| formula | case | method | remark | result |
|---|---|---|---|---|
| SiHFI⁺ formation from gas-phase SiHF₂I (e⁻ + SiHF₂I → SiHFI⁺ + F + 2e⁻) | - | CCSD(T)//ωB97X-D3(BJ) | not checked against measurements | thermochemical threshold E_th(0 K) 14.40 eV |
| CH₃I/TaSi₂(101̄2) (Si-terminated) | - | detailed balance with unit sticking on r2SCAN+rVV10//rev-vdW-DF2 | the same calculation in rev-vdW-DF2 missed its lab check on binding energies | log10 of the desorption rate constant in s⁻¹ at 200 °C 9.0; log10 of the desorption rate constant in s⁻¹ at 300 °C 10.0; log10 of the desorption rate constant in s⁻¹ at 400 °C 10.7 |
| monoclinic (P21/c) ZrO2 with Si on 6.25% of the cation sites | clamped to the polar phase's (111) plane at +2% biaxial strain, in its own lowest orientation, one quasi-random Zr30Si2O64 cell | r2SCAN+rVV10 | not checked against measurements | shortest cell edge in the pseudocubic setting 4.978 Å; middle pseudocubic lattice parameter 5.184 Å; longest pseudocubic lattice constant 5.285 Å |
| amorphous Si3N4 with 4.3 NH2 and 4.3 NH per nm² | etch step (*N)2(*NH)SiF + HF(g) → (*N)2SiF2 + *NH2 (HF breaking the Si-N back bond (to *NH)), at the Si that starts bonded to F at 1.61, N at 1.70, N at 1.78 and N at 1.82 Å, whose 1.70 Å bond breaks, 1.16 nm² cell | r2SCAN+rVV10 | one patch of a glass that a learned potential made; one site of one small amorphous model; the surface is metastable, as it has a lower form | ZPE(adsorbed reactant state) − ZPE(separated reactants) 0.09 eV |